DFT results

formula & theory & adatom–surface-atom exchange energy [eV] \\
\hline
a single Al adatom on Pt(111) under 3% of biaxial tension & GGA-PBEsol & 0.016 \\